compound	symmetry	system	measured	theory	remark	result
SrO<sub>2</sub>	Cmcm	+2% (001) biaxial strain	-	DFT (PBEsol)	-	energy difference ΔE with respect to the unstrained lattice 5.262 meV per atom; half-trace of the in-plane stress tensor (compression negative) 2.326 GPa
1T-HfSe<sub>2</sub>	P-3m1	[11-20] axis strained uniaxially by -1.5%	-	r²SCAN+D3(BJ)	-	energy difference ΔE with respect to the unstrained lattice 2.267 meV per atom; σ (uniaxial, tension positive) -1.890 GPa
MoAs<sub>2</sub>	C2/m	+0.8% (001) biaxial strain	-	HISS	-	near-Fermi-level density of states (DOS, window half-width ≈ 0.2 eV) 0.161 states/eV per atom; energy difference ΔE with respect to the unstrained lattice 2.255 meV per atom; half-trace of the in-plane stress tensor (compression negative) 2.774 GPa
KNaO<sub>6</sub>At<sub>2</sub>	R3	-	-	DFT (PBEsol)	-	volume 15.6 Å³/atom
TaAgPd	Ama2	-	-	r2SCAN meta-GGA	-	volume 16.2 Å³/atom
Cu<sub>2</sub>HgSnS<sub>4</sub>	I-42m	[110] axis strained uniaxially by -2%	-	r²SCAN+SOC	-	energy difference ΔE with respect to the unstrained lattice 1.990 meV per atom; σ (uniaxial, tension positive) -1.491 GPa
AgAu<sub>2</sub>Al	P6<sub>3</sub>/mmc	-	-	r²SCAN+SOC	-	ΔE<sub>f</sub> -0.21 eV per atom
Sr2CdI6	P-31m	at 1.5 GPa	-	DFT-LDA	-	volume 36.6 Å³/atom
fcc Au	-	[001] axis strained uniaxially by +3%	-	r²SCAN+SOC	doubtful: the k-mesh, or the interpolation on it, may be too coarse	energy difference ΔE with respect to the unstrained lattice 0.616 meV per atom
CaLa<sub>2</sub>SnO<sub>6</sub>	R3	-	-	DFT-LDA	-	ΔE<sub>f</sub> -3.24 eV per atom
NbV5	P-3m1	-	-	AM05	-	volume 13.8 Å³/atom
Cs<sub>2</sub>O<sub>8</sub>IBr	I-4m2	+1% (001) biaxial strain	-	r2SCAN meta-GGA	-	relative change in the (001) interplanar spacing -0.692 %
MgScTiCSn	Pmmm	ε = +2.25% along [010], all other strain components zero	-	HSE06 hybrid DFT	without LO-TO splitting	highest phonon wavenumber at q = 0 (without LO–TO splitting) 588 cm-1
Li<sub>2</sub>KInCl<sub>6</sub>	R-3	-	-	optB88-vdW	-	volume 26.3 Å³/atom
Ag<sub>3</sub>Co	I4/mmm	-	-	DFT-LDA	not the ground state; doubtful: differences from other cells or methods may come from unequal k-meshes, smearings or other settings; without LO-TO splitting	highest phonon wavenumber at q = 0 (without LO–TO splitting) 235 cm-1
α-B	-	-	B (amorphous): smallest direct gap 2.08 eV (298 K, onset of direct absorption, tentative assignment, 0.37 um film, optical absorption)	DFT-LDA	-	calculated min. direct gap 1.858 eV
LaTaSbO	P4/nmm	-	-	HSE03+SOC	-	near-Fermi-level density of states (DOS, window half-width ≈ 0.2 eV) 0.531 states/eV per atom
Sr<sub>2</sub>Ca<sub>4</sub>P<sub>3</sub>At<sub>3</sub>	C2/m	-	-	r²SCAN+D3(BJ)	doubtful	CBM effective mass 0.48 m_0
IBrCl<sub>2</sub>	Cm	-	-	MVS	-	calculated band gap E<sub>g</sub> 1.55 eV
MoPdZn<sub>2</sub>	P4/mmm	-	-	PET-OMat-S (machine-learned potential)	-	ΔE<sub>f</sub> -0.16 eV per atom
K<sub>2</sub>PtS<sub>2</sub>	Immm	-	-	r²SCAN+SOC	-	calculated band gap E<sub>g</sub> 1.49 eV
TiPd<sub>2</sub>Sn	P4/mmm	-	-	optB86b-vdW	-	volume 17.0 Å³/atom
SnCl<sub>3</sub>	C2/m	pressurized to 4 GPa	-	PBEsol+D3	doubtful: the cells may differ in a second way, such as a distortion that only some of them made, so their differences needn't come from the stated change; without LO-TO splitting	highest phonon wavenumber at q = 0 (without LO–TO splitting) 361 cm-1
AlSiP	Cm	-	-	r2SCAN meta-GGA	-	lattice parameter along the a axis 6.689 angstrom; b-axis length 3.866 angstrom; length of lattice vector c 9.531 angstrom; density ρ 2.319 g/cm^3; mean distance to the closest neighbouring atom 2.338 angstrom; avg. distance from P to its 4 NNs 2.362 angstrom
Lu<sub>2</sub>FeZnO<sub>6</sub>	R-3	-	-	DFT (PBEsol)	-	calculated band gap E<sub>g</sub> 0.00 eV
In<sub>2</sub>Al<sub>3</sub>As<sub>3</sub>P<sub>2</sub>	R3m	-1% (0001) biaxial strain	-	DFT (PBEsol)	-	energy difference ΔE with respect to the unstrained lattice 2.268 meV per atom; half-trace of the in-plane stress tensor (compression negative) -1.544 GPa
SrCu<sub>2</sub>Ge<sub>2</sub>	I4/mmm	-	-	r2SCAN meta-GGA	-	ρ<sub>ph</sub>(300 K) in the ab plane 13.81 uOhm cm; c-axis resistivity due to electron-phonon scattering at room temperature 8.001 uOhm cm; electron-phonon coupling constant λ 0.327; electron mean free path (EMFP) at room temperature 12.03 nm
Si5C3	R3m	-2% uniaxial strain along [0001]	-	MACE-MPA-0 (machine-learned potential)	-	volume 12.2 Å³/atom
AgAlS<sub>2</sub>	P3m1	-	-	DFT (PBEsol)	-	Voigt–Reuss–Hill shear modulus 35.75 GPa; aggregate Young's modulus Y (VRH) 94.46 GPa; C<sub>11</sub> 135.5 GPa; C<sub>12</sub> 52.28 GPa; C<sub>13</sub> 58.45 GPa
Ta<sub>2</sub>W<sub>3</sub>Nb<sub>2</sub>	R-3m	-	-	r2SCAN meta-GGA	-	volume 16.9 Å³/atom
LiGaSSe	I212121	-	-	SevenNet-0 (machine-learned potential)	-	ΔE<sub>f</sub> -0.97 eV per atom
BeCu<sub>2</sub>SnSeS<sub>3</sub>	P1	pressurized to 10 GPa	-	DFT (PBEsol)	-	volume 16.9 Å³/atom